Q: What does DFT (r2SCAN) give for a ZnPt$_{7}$Si$_{2}$(100) slab (I4/mmm) (d$_{slab}$ = 7.9 Å)?
A: The density of states within about 0.2 eV of the Fermi level is 0.566 states/eV per atom.

Task: estimate the HSE12 result for a GaCsBr$_{4}$(100) slab (Pnma) (d$_{slab}$ = 6.1 Å).
Answer: electron affinity 2.5 eV

Task: estimate the hybrid DFT (HSE06) result for $\mathrm{Re_{Si}}$ in α-quartz SiO$_{2}$ (on 1 of 9 sublattice sites) (remark: doubtful: differences from other cells or methods may come from unequal k-meshes, smearings or other settings).
Answer: largest spin moment on one atom 0.513 μB

Task: estimate the AM05 result for $\mathrm{v_{Al}}^{0}$ (next to 4 Al, 4 Pt and 4 Ti) in Al$_{3}$PtTi$_{2}$ (Cmmm) (36 atoms per supercell, pure elements as reference) (remark: doubtful: it includes the strain energy of another functional's geometry).
Answer: defect formation energy 2.4 eV

Task: estimate the DFT (r2SCAN) result for a FeB$_{4}$(10$\bar{1}$0) slab (P6$_{3}$/mmc) (d$_{slab}$ = 9.9 Å).
Answer: net moment 0.3 μB per atom

Q: What does r2SCAN+D3(BJ) give for $\mathrm{S_{Te}}$ (site 2 of 2) in Pt$_{3}$Se$_{4}$Te$_{2}$ (R3) (on 1 of 8 sublattice sites)?
A: The lattice constant a is 6.613 Å, the lattice constant c is 15.62 Å, the mean distance from the doped site to its 3 nearest neighbours is 2.414 Å and the change in volume per atom is -0.648 %.

Q: What does r2SCAN-L give for Na substituting for Si in Y5Si3 (P63/mcm) (8.33% Na)?
A: The density of states within about 0.4 eV of the Fermi level is 0.706 states/eV per atom.

Task: estimate the DFT-PBEsol result for $\mathrm{Cu_{i}}^{0}$ in Cu$_{2}$AuLa$_{2}$ (P4/mbm) (30 atoms per supercell, pure elements as reference).
Answer: defect formation energy 0.7 eV

Task: estimate the DFT-PBEsol result for Al$_{3}$Ag$_{3}$Co (R3m).
Answer: density of states within about 0.2 eV of the Fermi level 0.503 states/eV per atom and largest spin moment on one atom 0.931 μB

Task: estimate the DFT (r2SCAN) result for an AlCu$_{5}$Co(11$\bar{2}$0) slab (R3m) (d$_{slab}$ = 6.4 Å).
Answer: net moment 0.3 μB per atom

Q: What does mBEEF give for the (110) surface of MoPt2SiGe2 (Pmc21) (9.9 Å film)?
A: The work function is 5.0 eV.

Q: What does r2SCAN+rVV10 give for $\mathrm{Pb_{Sb}}$ (site 3 of 4) in Sb$_{2}$S$_{3}$ (P$\bar{1}$) (on 1 of 16 sublattice sites)?
A: The calculated gap between filled and empty levels is 0.000 eV.

Q: What does DFT-PBEsol give for Y substituting for La in CaLaPd5P2 (P4/mmm) (1 in 4)?
A: The density of states within about 0.4 eV of the Fermi level is 0.252 states/eV per atom.

Q: What does mBEEF give for BaMg2 (P63/mmc)?
A: The density of states within about 0.4 eV of the Fermi level is 0.758 states/eV per atom.

Task: estimate the DFT-PBEsol result for the (110) surface of RhAg3Zn4 (P4/mmm) (6.5 Å film) (remark: doubtful).
Answer: density of states within about 0.2 eV of the Fermi level 0.340 states/eV per atom

Q: What does DFT (r2SCAN) give for $\mathrm{Va_{V}}^{0}$ (site 2 of 3) in Mn$_{2}$Cr$_{3}$V$_{3}$ (Pmmm) (32 atoms per supercell, pure elements as reference)?
A: The defect formation energy is 4.3 eV.